Computed values

Crystal  Symmetry  Case  Theory  Remark  Result
amorphous Al2O3 surface bearing 7.2 OH groups per nm²  -  Mo(CO)6 adsorbed on a full inhibitor layer of pivalic acid (bound by tBuCOOH + OH* → C5H9O2* + H2O; 3.6 per nm²), slab cell with a surface area of 1.11 nm²  rev-vdW-DF2//r2SCAN+rVV10  not checked against measurements; one patch of a glass that a learned potential made; the slab has a lower form  molecular adsorption energy, E(surface + molecule) − E(surface) − E(molecule) -0.30 eV
CH2CO adsorbed on Mo(111)  -  -  rev-vdW-DF2  -  nearest surface Mo distance from adsorbate C 2.16 angstrom; nearest surface Mo distance from adsorbate O 2.02 angstrom; intra-adsorbate C–H bond length 1.10 angstrom; C-C bond length of the adsorbed species 1.40 angstrom; intra-adsorbate C–O bond length 1.33 angstrom
alpha-quartz O2Si  -  Re atom occupying a Si lattice site (Re_Si), charge -1, spin 2, about C2 symmetry, nucleus: Re with 4 O at 1.95 to 1.98 Å, part of the defect and with the most spin  HSE  transition-metal guests' couplings missed their lab check; the ground state is unsure; the orbital term is left out, and may be large  ¹⁸⁷Re A-tensor principal component (smallest in magnitude) 959 MHz; ¹⁸⁷Re A-tensor principal component (second largest in magnitude) 978 MHz; principal ¹⁸⁷Re hyperfine coupling constant of largest magnitude 983 MHz; core-polarization part of the isotropic ¹⁸⁷Re hyperfine coupling -1182 MHz
slab model of the monoclinic HfO2 (110) surface (P21/c, free-standing, 8 cation layers)  -  4 H2O(ads) per side per cell, cell area 38 Å²  r2SCAN+rVV10  not checked against measurements  ⟨M–OH⟩ bond length for surface OH shared by 3 metal centers 2.24 angstrom; mean net Bader charge of OH bridging 3 cations at the surface -0.70 e; mean q_Bader of H2O at the surface (cation coordination number 0) 0.00 e; average bond length d_avg between surface H2O and its 1 coordinating cation 2.20 angstrom; ⟨q_Bader⟩ of μ_1-H2O at the surface -0.01 e
amorphous InGaZnO4  -  O atom (bonded to 2 In and 2 Ga at 1.90 to 2.26 Å), defect-free, quenched sample 8  HSE06 on r2SCAN geometries  such values missed their lab check; a learned potential made the glass  nuclear quadrupole coupling constant C_Q of ¹⁷O 2.54 MHz
Si  -  substitutional Y impurity (Y_Si), overall spin moment 1 μB when the defect charge is 0, 0 μB when it is -1  r²SCAN  such values missed their lab check  full width at half maximum of the emission band at 0 K for electron capture at charge 0 0.09 eV; luminescence band width at 0 K for capture of a hole by the defect with charge -1 0.06 eV
wurtzite GaN  P63mc  As on N's site, charge +1, spin 1/2, about C1 symmetry, nucleus: Ga with 3 N at 1.90 to 1.91 Å and 1 As at 2.36 Å, 2.36 Å from the atom with the most spin  r2SCAN on HSE06 geometries  the isotropic part lacks core polarization; in a test radical the isotropic part was over 25% off the all-electron value  isotropic hyperfine parameter a(⁶⁹Ga) -90.1 MHz; ⁶⁹Ga anisotropic hyperfine parameter b (A∥ = a + 2b) 27.7 MHz
amorphous In-Ga-Zn oxide (In:Ga:Zn = 4:1:1)  -  O atom (bonded to 3 In and 1 Ga at 1.98 to 2.43 Å), defect-free, quenched sample 3  HSE06 on r2SCAN geometries  such values missed their lab check; a learned potential made the glass; the sign means little, as η is near 1  nuclear quadrupole coupling constant C_Q of ¹⁷O -1.45 MHz
an O vacancy with added H near the interface of amorphous Al2O3 on amorphous In3GaZn2O8  -  1.3 Å into the amorphous In3GaZn2O8 from interface 1  HSE  one site in one model; a nearby site is lower; a lower state of another sort isn't counted; a lower structure may be missing; the passivant doesn't stay bonded at the defect; includes a wider rearrangement of the stack; not checked against measurements  E_b(H) at E_F = E_V of a-In3GaZn2O8 (vs. free H atom, E_b > 0 means bound) 5.64 eV; energy required to remove the H atom to a free atom, with the Fermi level at midgap of amorphous In3GaZn2O8 4.50 eV; H binding energy with E_F at the conduction band edge of a-In3GaZn2O8 (free-atom reference, positive = bound) 3.37 eV
gaseous Hf(MeCp)(NMe2)  -  name: (dimethylamido)(methylcyclopentadienyl)hafnium  binary-encounter-Bethe (BEB) theory on Hartree-Fock orbitals with an ωB97M-V threshold  not checked against measurements; Hartree-Fock's electronic state may differ from DFT's; a ground state's spin is unsure; spin-contaminated  total cross section for ionization by electron impact at 50 eV 26.1 Å²; total cross section for ionization by electron impact at 70 eV 27.1 Å²; total cross section for ionization by electron impact at 100 eV 26.1 Å²; total cross section for ionization by electron impact at 200 eV 20.4 Å²; total cross section for ionization by electron impact at 500 eV 11.8 Å²; total cross section for ionization by electron impact at 1000 eV 7.14 Å²
Ta in place of one Ru atom 4.2 Å below the Ru/Si-terminated CsCl-type RuSi(110) surface  -  -  RPBE on rescaled rev-vdW-DF2 geometries  the same calculation in rev-vdW-DF2 missed its lab check on pure metals  formation energy of substitutional Ta on the Ru site (referenced to the elemental solids) 1.93 eV
COH/Ru(0001)  -  -  rev-vdW-DF2  this method missed its lab check  ΔE_form with CH4, H2O and H2 gases as the energy reference 0.85 eV
the gas-phase reaction Mg(iPr-fmd)2 → Mg(iPr-fmd) + iPr-fmd  -  iPr-fmd: N,N'-diisopropylformamidinato  PBE0-D3(BJ)  not checked against measurements  reaction enthalpy for bond cleavage at 298 K 427.0 kJ/mol; molar reaction entropy Δ_rS_m at 298 K and 1 bar 213 J/(mol K)
OZn  -  As atom occupying an O lattice site (As_O), charge 0, spin 1/2, about Cs symmetry, nucleus: Zn with 3 O at 1.96 to 1.98 Å and 1 As at 2.35 Å, 2.35 Å from the atom with the most spin  DD-PBE0 on HSE06 geometries  the isotropic part lacks core polarization  isotropic hyperfine coupling constant of ⁶⁷Zn 7.16 MHz; axial hyperfine parameter b(⁶⁷Zn) (where A∥ = a + 2b) 4.55 MHz
non-crystalline In-Zn oxide of metal composition In:Zn = 1:2  -  In atom (bonded to 5 O; 3.16 Å from the defect) at an O vacancy holding one H (charge +1; as H on metal; the missing O was bonded to 1 In and 2 Zn; nearest metals Zn at 1.9 Å, In at 2.0 Å, Zn at 2.0 Å, In at 3.2 Å and Zn at 3.3 Å)  r²SCAN  such values missed their lab check, which had only other elements; a learned potential made the glass  ¹¹⁵In C_Q 309 MHz; asymmetry parameter of the nuclear quadrupole interaction 0.47
zinc-blende AsB  -  C atom occupying a B lattice site (C_B), 1×10²⁰ cm⁻³ of defects in the +1 charge state, neglecting phonon-carrier scattering  r2SCAN + T-matrix and Boltzmann transport  this method missed its lab check on dopants that give free carriers  average rate of phonon scattering by defects at 1.5 THz 0.0048 ns⁻¹; average rate of phonon scattering by defects at 2 THz 0.019 ns⁻¹; average rate of phonon scattering by defects at 3 THz 0.14 ns⁻¹; average rate of phonon scattering by defects at 4 THz 0.81 ns⁻¹; average rate of phonon scattering by defects at 6 THz 6.1 ns⁻¹; average rate of phonon scattering by defects at 8 THz 6.7 ns⁻¹